DFT results

1. La3Co2Sn3 intermetallic in No. 12: r2SCAN meta-GGA n(La 5d) per atom summed over filled states 2.2, barycentre of the filled part of the La 5d band referenced to the Fermi energy -2.41 eV, n(La 4f) per atom summed over filled states 0.2, barycentre of the filled part of the La 4f band referenced to the Fermi energy -1.46 eV, n(Co 3d) per atom summed over filled states 8.0, barycentre of the filled part of the Co 3d band referenced to the Fermi energy -1.74 eV
2. Sc6IrBi2 intermetallic in No. 189: r2SCAN meta-GGA n(Bi 6p) per atom summed over filled states 4.0, barycentre of the filled part of the Bi 6p band referenced to the Fermi energy -3.27 eV
3. strontium titanium molybdenum oxide Sr4TiMo3O12 in No. 10: r²SCAN+U n(Ti 3d) per atom summed over filled states 2.0, occupied Ti 3d band center relative to the valence band maximum -4.54 eV, n(Mo 4d) per atom summed over filled states 3.8, occupied Mo 4d band center relative to the valence band maximum -4.13 eV, n(O 2p) per atom summed over filled states 5.1, occupied O 2p band center relative to the valence band maximum -3.94 eV
4. Ce12Re5C15 in P-62m: r2SCAN meta-GGA n(C 2p) per atom summed over filled states 3.1, barycentre of the filled part of the C 2p band referenced to the Fermi energy -3.52 eV
5. Co2PtSe4 in Fd-3m: r2SCAN meta-GGA n(Co 3d) per atom summed over filled states 7.8, barycentre of the filled part of the Co 3d band referenced to the Fermi energy -1.74 eV, n(Pt 5d) per atom summed over filled states 8.8, barycentre of the filled part of the Pt 5d band referenced to the Fermi energy -3.20 eV, n(Se 4p) per atom summed over filled states 4.3, barycentre of the filled part of the Se 4p band referenced to the Fermi energy -4.20 eV
6. Cs2SrYbSb2 in P-4m2: r²SCAN+rVV10 n(Cs 5p) per atom summed over filled states 5.9, occupied Cs 5p band center relative to the valence band maximum -10.74 eV, n(Yb 5d) per atom summed over filled states 1.4, n(Yb 4f) per atom summed over filled states 13.9, occupied Yb 4f band center relative to the valence band maximum -0.03 eV, n(Sb 5s) per atom summed over filled states 1.6
7. TiNi7 intermetallic in No. 225: r2SCAN meta-GGA n(Ti 3d) per atom summed over filled states 3.0, barycentre of the filled part of the Ti 3d band referenced to the Fermi energy -2.98 eV, n(Ni 3d) per atom summed over filled states 8.8, barycentre of the filled part of the Ni 3d band referenced to the Fermi energy -2.25 eV
8. ScZrCoZn in F-43m: r2SCAN meta-GGA n(Sc 3d) per atom summed over filled states 2.0, barycentre of the filled part of the Sc 3d band referenced to the Fermi energy -1.77 eV, n(Zr 4d) per atom summed over filled states 3.5, barycentre of the filled part of the Zr 4d band referenced to the Fermi energy -1.92 eV, n(Co 3d) per atom summed over filled states 7.8, barycentre of the filled part of the Co 3d band referenced to the Fermi energy -2.32 eV
9. La5Pt2Sn intermetallic in No. 140: r2SCAN meta-GGA n(La 5d) per atom summed over filled states 2.1, barycentre of the filled part of the La 5d band referenced to the Fermi energy -1.92 eV, n(La 4f) per atom summed over filled states 0.2, barycentre of the filled part of the La 4f band referenced to the Fermi energy -1.79 eV, n(Pt 5d) per atom summed over filled states 8.8, barycentre of the filled part of the Pt 5d band referenced to the Fermi energy -3.59 eV
10. C7H3N2NaO6 in No. 152: r²SCAN+rVV10 n(C 2p) per atom summed over filled states 2.5, occupied C 2p band center relative to the valence band maximum -4.73 eV, n(O 2p) per atom summed over filled states 4.5, occupied O 2p band center relative to the valence band maximum -3.07 eV, n(N 2p) per atom summed over filled states 1.8, occupied N 2p band center relative to the valence band maximum -7.82 eV
11. Zr8C3As2N3 in P-3m1: r2SCAN meta-GGA n(As 4p) per atom summed over filled states 3.7, barycentre of the filled part of the As 4p band referenced to the Fermi energy -3.20 eV, n(N 2p) per atom summed over filled states 4.1, barycentre of the filled part of the N 2p band referenced to the Fermi energy -5.07 eV
12. RuRh3Ga4 in P4/mmm: r2SCAN meta-GGA n(Ru 4d) per atom summed over filled states 7.6, barycentre of the filled part of the Ru 4d band referenced to the Fermi energy -2.39 eV, n(Rh 4d) per atom summed over filled states 8.4, barycentre of the filled part of the Rh 4d band referenced to the Fermi energy -2.94 eV, n(Ga 4s) per atom summed over filled states 1.0, barycentre of the filled part of the Ga 4s band referenced to the Fermi energy -7.99 eV
13. barium silver arsenide BaAgAs in No. 187: r²SCAN+rVV10 n(As 4p) per atom summed over filled states 4.6, barycentre of the filled part of the As 4p band referenced to the Fermi energy -2.47 eV
14. La6TeBr8 in No. 148: r²SCAN+rVV10 n(Te 5p) per atom summed over filled states 4.2, barycentre of the filled part of the Te 5p band referenced to the Fermi energy -4.20 eV, n(Br 4p) per atom summed over filled states 5.2, barycentre of the filled part of the Br 4p band referenced to the Fermi energy -5.52 eV
15. YMnIrSi2 in I-4m2: r2SCAN meta-GGA n(Si 3p) per atom summed over filled states 3.0, barycentre of the filled part of the Si 3p band referenced to the Fermi energy -4.02 eV
16. Ba2Pt2InSn3 intermetallic in No. 8: r2SCAN meta-GGA n(Ba 5p) per atom summed over filled states 6.0, barycentre of the filled part of the Ba 5p band referenced to the Fermi energy -14.01 eV, n(Pt 5d) per atom summed over filled states 9.1, barycentre of the filled part of the Pt 5d band referenced to the Fermi energy -3.39 eV, n(In 5s) per atom summed over filled states 1.4, barycentre of the filled part of the In 5s band referenced to the Fermi energy -5.30 eV